First-principles data

At the full matrix elements in PBEsol, on HSE06's bands level, alpha-TiNBr [Pmmn] (carriers: electrons) shows an electron mobility calculated with full electron–phonon matrix elements of 74 cm² V⁻¹ s⁻¹.

At the full matrix elements in PBEsol, on HSE06's bands level, rhombohedral TlNdS2 [R-3m] (carriers: electrons) shows an electron mobility calculated with full electron–phonon matrix elements of 14 cm² V⁻¹ s⁻¹.

At the full matrix elements in PBEsol, on HSE06's bands level, lithium niobate-type ZnGeO3 (carriers: electrons) shows an electron mobility calculated with full electron–phonon matrix elements of 280 cm² V⁻¹ s⁻¹.

At the full matrix elements in PBEsol, on HSE06's bands level, 4H-SiC [P63mc] shows an electron mobility calculated with full electron–phonon matrix elements of 1200 cm² V⁻¹ s⁻¹.

According to full matrix elements in PBEsol, on HSE06's bands, orthorhombic CuAlS2 [Pna2_1] (carriers: electrons) has an electron mobility calculated with full electron–phonon matrix elements of 620 cm² V⁻¹ s⁻¹.

At the full matrix elements in PBEsol, on HSE06's bands level, rhombohedral InAlO3 [R3c] (carriers: electrons) shows an electron mobility calculated with full electron–phonon matrix elements of 220 cm² V⁻¹ s⁻¹.

At the full matrix elements in PBEsol, on HSE06's bands level, Rb2O2 [Immm] (carriers: electrons) shows an electron mobility calculated with full electron–phonon matrix elements of 17 cm² V⁻¹ s⁻¹.

At the full matrix elements in PBEsol, on HSE06's bands level, chalcopyrite-type BeSiP2 (carriers: electrons) shows an electron mobility calculated with full electron–phonon matrix elements of 550 cm² V⁻¹ s⁻¹.

At the full matrix elements in PBEsol, on HSE06's bands level, rhombohedral ordered In0.5Ga1.5O3 [R3] (carriers: electrons) shows an electron mobility calculated with full electron–phonon matrix elements of 380 cm² V⁻¹ s⁻¹.

According to full matrix elements in PBEsol, on HSE06's bands, orthorhombic ordered W0.5Mo0.5S2 [Pmma] (carriers: electrons) has an electron mobility calculated with full electron–phonon matrix elements of 34 cm² V⁻¹ s⁻¹.

According to full matrix elements in PBEsol, on HSE06's bands, hexagonal WSe2 [P-6m2] (carriers: electrons) has an electron mobility calculated with full electron–phonon matrix elements of 1400 cm² V⁻¹ s⁻¹.

At the full matrix elements in PBEsol, on HSE06's bands level, tetragonal Zn2GeSiN4 [I-4] (carriers: electrons) shows an electron mobility calculated with full electron–phonon matrix elements of 670 cm² V⁻¹ s⁻¹.

At the full matrix elements in PBEsol, on HSE06's bands level, orthorhombic MgZnGeO4 [Imma] (carriers: electrons) shows an electron mobility calculated with full electron–phonon matrix elements of 220 cm² V⁻¹ s⁻¹.

At the full matrix elements in PBEsol, on HSE06's bands level, tetragonal ZnGa2SiSb4 [I-42m] (carriers: both) (remark: not converged) shows an electron mobility calculated with full electron–phonon matrix elements of 4300 cm² V⁻¹ s⁻¹.

According to full matrix elements in PBEsol, on HSE06's bands, tetragonal K2PtH4 [P4/mmm] (carriers: electrons) has an electron mobility calculated with full electron–phonon matrix elements of 56 cm² V⁻¹ s⁻¹.

At the full matrix elements in PBEsol, on HSE06's bands level, spinel ZnGa2O4 (carriers: electrons) shows an electron mobility calculated with full electron–phonon matrix elements of 370 cm² V⁻¹ s⁻¹.